* 4H-SiC (P63mc), C on Si's site next to F on C's site, 4H polytype, charge +2, spin 1/2, on the hexagonal site of Si and the quasi-cubic site of C, about Cs symmetry, nucleus: C with 4 Si at 1.88 to 1.89 Å, 4.42 Å from the atom with the most spin, mean of 2 alike: r2SCAN on HSE06 geometries (remark: in a test radical the isotropic part was over 25% off the all-electron value) isotropic ¹³C hyperfine coupling a 23.3 MHz, axial ¹³C hyperfine coupling b (A∥ = a + 2b) 1.47 MHz